Computed values

At the r2SCAN+rVV10 level, MgO₃Sn in R3c shows a mean atomic volume of 11.0 A^3/atom.
According to r2SCAN, Sc2Ti2O7 in C2/m has a mean atomic volume of 13.1 A^3/atom.
At the r2SCAN level, AlBS₄Tl₂ in C2 shows a mean atomic volume of 24.2 A^3/atom.
At the HSE06+D3 level, WO2F2 in Fmm2 shows a mean atomic volume of 12.8 A^3/atom.